Calculations on SnInNi₆ [P6̄m2] (u: 5.0) with PBEsol+Gutzwiller with U = 5 eV yield a Gutzwiller mass enhancement m*/m of 1.07, a γ per f.u. (Gutzwiller) of 7.8 mJ/(mol K²) and a Gutzwiller rms local moment √⟨m_z²⟩ at the most magnetic site of 0.94 Bohr magnetons.
Calculations on V₄La₃CaO₁₂ [P4̄2m] with PBEsol+Gutzwiller yield a Gutzwiller mass enhancement m*/m of 1.21, a γ per f.u. (Gutzwiller) of 46.6 mJ/(mol K²) and a Gutzwiller rms local moment √⟨m_z²⟩ at the most magnetic site of 1.61 Bohr magnetons.